DFT results

According to DFT (LDA), wurtzite AlN with Gd on 8.33% of the cation sites ((0001) film at +1% biaxial strain, one quasi-random Al44Gd4N48 cell, lowest unconstrained path found for polarization reversal in 48 formula units) (remark: not checked against measurements) has a polarization switching barrier of 70.0 meV per formula unit.
At the hybrid DFT (HSE06) level, vacant O site in low-density amorphous InGaZnO$_{4}$ (mass density 4.75 g/cm³) (mean over 5 sites with 2 In + 1 Ga around the O site, Fermi level at the conduction band minimum, against ½O2) (remark: a learned potential made the glass; not checked against measurements) shows a formation energy at charge +2 of 4.37 eV and a formation energy at charge 0 of 3.38 eV.